First-principles data

SevenNet-l3i5 (machine-learned potential) gives Ag2 Au1 Sn1 [Ama2] a lowest q = 0 optical phonon frequency ν_opt (minus sign if imaginary) of 21.18 cm⁻¹.